DFT results

1. S-decorated O vacancy near the interface of amorphous SiO2 on amorphous InGaZnO4, z = 1.3 Å into amorphous InGaZnO4, with z = 0 at interface 1: hybrid DFT (HSE06) (remark: one site in one model; this method missed its lab check) one third of the trace of the 33S hyperfine tensor A, atom with the most spin, charge state +1 37.0 MHz
2. S-decorated O vacancy near the interface of amorphous HfO2 on amorphous In2O3, z = 0.6 Å into amorphous In2O3, with z = 0 at interface 1: hybrid DFT (HSE06) (remark: one site in one model; this method missed its lab check) one third of the trace of the 33S hyperfine tensor A, atom with the most spin, charge state +3 45.8 MHz
3. S-decorated O vacancy near the interface of amorphous HfO2 on amorphous InGaZn4O7, z = 0.6 Å into amorphous InGaZn4O7, with z = 0 at interface 1: hybrid DFT (HSE06) (remark: one site in one model; this method missed its lab check) one third of the trace of the 33S hyperfine tensor A, atom with the most spin, charge state +1 73.4 MHz
4. S-decorated O vacancy near the interface of amorphous Al2O3 on amorphous InGaZnO4, z = 0.4 Å into amorphous Al2O3, with z = 0 at interface 2: hybrid DFT (HSE06) (remark: one site in one model; the defect moves or rebonds away from this site; this method missed its lab check) one third of the trace of the 33S hyperfine tensor A, atom with the most spin, charge state +3 19.2 MHz